First-principles data

[r²SCAN+rVV10] La3AlTiSe7 (space group P63): electrons per atom (filled shells, Se 4p) = 4.6, band centre from the valence band top (filled shells, Se 4p) = -3.41 eV
[DFT-r2SCAN] phoenicochroite (lead chromate oxide): electrons per atom (filled shells, O 2p) = 4.7, band centre from the valence band top (filled shells, O 2p) = -2.77 eV
[r²SCAN+rVV10] RbAuGeS₃ (space group C2/m, #12): electrons per atom (filled shells, Ge 4p) = 2.2, electrons per atom (filled shells, S 3p) = 4.7, band centre from the valence band top (filled shells, S 3p) = -2.59 eV
[DFT-r2SCAN] Sc₂Pt₃Zn₂ (space group C2/m, #12): electrons per atom (filled shells, Sc 3d) = 1.9, band centre from the Fermi level (filled shells, Sc 3d) = -2.86 eV, electrons per atom (filled shells, Pt 5d) = 9.1, band centre from the Fermi level (filled shells, Pt 5d) = -3.58 eV, electrons per atom (filled shells, Zn 3d) = 10, band centre from the Fermi level (filled shells, Zn 3d) = -7.40 eV
[DFT-r2SCAN] Cr₅Rh₆Ge (space group Immm, #71): electrons per atom (filled shells, Ge 4p) = 2.8, band centre from the Fermi level (filled shells, Ge 4p) = -4.47 eV
[DFT-r2SCAN] Ag6AuGa (space group P4/mmm): electrons per atom (filled shells, Ga 4p) = 2.6, band centre from the Fermi level (filled shells, Ga 4p) = -3.31 eV
[DFT-r2SCAN] Ag₂Au₈Bi (space group C2/m, #12): electrons per atom (filled shells, Bi 6p) = 3.4, band centre from the Fermi level (filled shells, Bi 6p) = -3.67 eV
[DFT-r2SCAN] Sr₂Ag₄Zn₃ (space group Fmmm, #69): electrons per atom (filled shells, Ag 4d) = 9.9, band centre from the Fermi level (filled shells, Ag 4d) = -5.07 eV, electrons per atom (filled shells, Zn 3d) = 10, band centre from the Fermi level (filled shells, Zn 3d) = -7.49 eV
[DFT-r2SCAN] ZrTiMo14 (space group Cmmm): electrons per atom (filled shells, Zr 4d) = 3.2, band centre from the Fermi level (filled shells, Zr 4d) = -2.19 eV, electrons per atom (filled shells, Ti 3d) = 2.8, band centre from the Fermi level (filled shells, Ti 3d) = -1.65 eV, electrons per atom (filled shells, Mo 4d) = 5.2, band centre from the Fermi level (filled shells, Mo 4d) = -2.63 eV
[r²SCAN+rVV10] ScPuBr₄ (space group P1̄, #2): electrons per atom (filled shells, Br 4p) = 5.3, band centre from the valence band top (filled shells, Br 4p) = -5.15 eV
[r²SCAN+rVV10] Y₃Sn₅Bi₂ (space group Cmmm, #65): electrons per atom (filled shells, Y 4d) = 2.2, band centre from the Fermi level (filled shells, Y 4d) = -2.46 eV, electrons per atom (filled shells, Sn 5s) = 1.5, band centre from the Fermi level (filled shells, Sn 5s) = -7.26 eV, electrons per atom (filled shells, Sn 5p) = 2.6, band centre from the Fermi level (filled shells, Sn 5p) = -2.86 eV
[r²SCAN+rVV10] C8H14ClN3O4S (space group P21): electrons per atom (filled shells, C 2p) = 2.5, band centre from the valence band top (filled shells, C 2p) = -5.93 eV, electrons per atom (filled shells, H 1s) = 0.6, band centre from the valence band top (filled shells, H 1s) = -6.44 eV, electrons per atom (filled shells, O 2p) = 4.7, band centre from the valence band top (filled shells, O 2p) = -4.05 eV